{"formula": "Hf2IrPd", "case": "slab cut parallel to the (001) plane, about 9 Å thick, orientation given in the ordered crystal's axes, with nickel in place of the outermost iridium", "xc": "DFT-PBEsol", "density of states within about 0.2 eV of the Fermi level [states/eV per atom]": 0.897}
{"formula": "BaScAgS2Se", "sg": "Cmcm, #63", "case": "substitutional cobalt impurity at the silver site, 1-in-6 replacement", "xc": "vdW-DF2", "net spin moment of the cell [μB]": 2.004, "largest spin moment on one atom [μB]": 1.614}
{"formula": "CsSnS3", "case": "(110) film, about 7 Å thick, with Se for the outermost S", "xc": "HISS", "computed band gap [eV]": 3.38}
{"formula": "ZrCoGe", "sg": "Pnma, #62", "xc": "DFT (LDA)", "density of states within about 0.4 eV of the Fermi level [states/eV per atom]": 0.732}
{"formula": "Hf2NbAg", "sg": "P4/mmm, #123", "case": "neutral hafnium vacancy, simulation box of 32 atoms", "xc": "DFT-PBEsol", "density of states within about 0.4 eV of the Fermi level [states/eV per atom]": 1.010}
{"formula": "ordered Ba0.75Ca0.25ZnSn", "sg": "C2/m, #12", "xc": "DFT-r2SCAN", "density of states within about 0.4 eV of the Fermi level [states/eV per atom]": 0.260}
{"formula": "FeCoPd2", "sg": "I4/mmm", "xc": "PET-OMat-S (machine-learned potential)", "remark": "without LO-TO splitting", "highest zone-center phonon frequency [cm-1]": 224}
{"formula": "(001)-oriented Nb2B3 surface", "sg": "Cmcm, #63", "case": "9.3 Å thick", "xc": "DFT-PBEsol", "density of states within about 0.2 eV of the Fermi level [states/eV per atom]": 0.300}
{"formula": "Ca3N2", "sg": "R-3c", "case": "Zn substituting for Ca, 1 in 18", "expt.": "undoped Ca3N2 (α, anti-bixbyite, Ia-3): band gap = 1.55 eV", "xc": "DD-RSH-CAM", "computed widest gap near the Fermi level [eV]": 2.026, "computed gap between filled and empty levels [eV]": 2.026}
{"formula": "ordered CdS0.2Se0.8", "sg": "I-4m2, #119", "xc": "PET-MAD-S 1.6 (machine-learned potential)", "remark": "without LO-TO splitting", "highest zone-center phonon frequency [cm-1]": 258}
{"formula": "TlInCl6", "sg": "C2, #5", "xc": "rev-vdW-DF2", "bulk modulus [GPa]": 15}
{"formula": "TiCu6GeSe8", "sg": "I-4m2, #119", "case": "substitutional iodine impurity at the selenium site (next to 3 Cu and 1 Ti), 1-in-16 replacement", "xc": "r²SCAN+SOC", "density of states within about 0.4 eV of the Fermi level [states/eV per atom]": 0.474}
{"formula": "(100)-oriented K2MgSnTe4 surface", "sg": "I-42m, #121", "case": "8.6 Å thick", "xc": "PBEsol+D3(BJ)", "remark": "doubtful: it includes the strain energy of another functional's geometry", "surface energy [J/m2]": 0.46}
{"formula": "Rb2SiH5F", "sg": "I4mm", "xc": "DFT-HSE06", "volume [Å³/atom]": 15.6}
{"formula": "Pd3Ni3Ag2Sn4", "sg": "P2/m", "xc": "DFT-r2SCAN", "lattice constant a [Å]": 5.576, "lattice constant b [Å]": 4.480, "lattice constant c [Å]": 7.765}
{"formula": "ordered SrAuP0.5As0.5", "sg": "P-6m2, #187", "case": "neutral gold vacancy (next to 3 As), 24-atom supercell, referenced to the pure elements", "xc": "PBEsol+D3(BJ)", "remark": "doubtful: it includes the strain energy of another functional's geometry", "formation energy [eV]": 1.07}
{"formula": "TaWS4", "sg": "R3m, #160", "case": "neutral tantalum antisite on the tungsten site, simulation box of 24 atoms", "xc": "rVV10", "density of states within about 0.4 eV of the Fermi level [states/eV per atom]": 0.474}
{"formula": "(100)-oriented LaNiRuGe2 surface", "sg": "I-4m2, #119", "case": "8.1 Å thick", "xc": "HISS", "remark": "doubtful: it includes the strain energy of another functional's geometry", "surface energy [J/m2]": 1.55}
{"formula": "Hf2ZnC", "sg": "R-3m", "case": "(11-20) surface, 8.1 Å film", "xc": "DFT-r2SCAN", "surface energy [J/m2]": 2.42}
{"formula": "(11-20)-oriented Cd2ZnSe3 surface", "sg": "P3m1, #156", "case": "8.4 Å thick", "xc": "DFT-HSE06", "surface energy [J/m2]": 0.28}
{"formula": "IrO2", "sg": "P42/mnm", "case": "(100) surface, 9.0 Å film", "xc": "DFT (LDA)", "density of states within about 0.2 eV of the Fermi level [states/eV per atom]": 0.714}
{"formula": "(100)-oriented CaPdAgSi2 surface", "sg": "I-4m2, #119", "case": "6.3 Å thick", "xc": "DFT-HSE06", "work function [eV]": 4.15}
{"formula": "Mg2Ga5", "sg": "I4/mmm, #139", "case": "substitutional copper impurity at the magnesium site, 1-in-12 replacement", "xc": "DFT-r2SCAN", "density of states within about 0.4 eV of the Fermi level [states/eV per atom]": 0.246}
{"formula": "(100)-oriented TiV6Mn2 surface", "sg": "C2/m, #12", "case": "13.2 Å thick", "xc": "DFT-r2SCAN", "computed band gap [eV]": 0.00}